## V_O with 2 added F near the a-SiO₂/a-InGaZnO₄ interface, 2.2 Å into the amorphous InGaZnO4 from interface 1
r²SCAN results
remark: one site in one model; not checked against measurements
binding energy (positive if bound) relative to 2 free F atoms (charge 0 before and after): 9.72 eV

## V_O with 2 added F near the a-Al₂O₃/a-InGaZnO₄ interface, 5.1 Å into the amorphous Al2O3 from interface 2
HISS results
remark: one site in one model; not checked against measurements
binding energy (positive if bound) relative to 2 free F atoms (charge 0 before and after): 11.32 eV

## V_O with 2 added F near the a-Al₂O₃/a-InGaZn₄O₇ interface, 0.1 Å into the amorphous Al2O3 from interface 1
r²SCAN results
remark: one site in one model; a nearby site is lower; a lower state of another sort isn't counted; a lower structure may be missing; not checked against measurements
binding energy (positive if bound) relative to 2 free F atoms (Fermi level at the VBM of amorphous InGaZn4O7): 7.71 eV
binding energy (positive if bound) relative to 2 free F atoms (Fermi level at mid-gap of amorphous InGaZn4O7): 9.04 eV
binding energy (positive if bound) relative to 2 free F atoms (Fermi level at the CBM of amorphous InGaZn4O7): 10.36 eV

## an O vacancy with added 2 F near the interface of amorphous Al2O3 on amorphous In3GaZn2O8, 0.6 Å into the amorphous In3GaZn2O8 from interface 2
HISS results
remark: one site in one model; not checked against measurements
binding energy (positive if bound) relative to 2 free F atoms (charge 0 before and after): 10.75 eV